First-principles data

| compound | space group | functional | atomic volume [Å3/atom] |
|---|---|---|---|
| La3B2N4 | Immm, no. 71 | r2SCAN meta-GGA | 14.2 |